Computed values

| compound | symmetry | method | lowest optical phonon at the zone centre (negative if imaginary) [cm⁻¹] |
|---|---|---|---|
| BaPtIn3 | I4mm | BLYP | 36.99 |